We ran r²SCAN with semicore states on an In atom (bonded to 5 O at 2.08 to 2.28 Å) in InGaZnO₄ in the amorphous phase (defect-free, quenched sample 5) (remark: such values missed their lab check, which had only other elements; a learned potential made the glass) and found that its ¹¹⁵In C_Q is 131 MHz.